First-principles data

According to r2SCAN, tetragonal ZnBeSi2As4 [I-4] has a shear modulus of 56 GPa and an E of 135 GPa.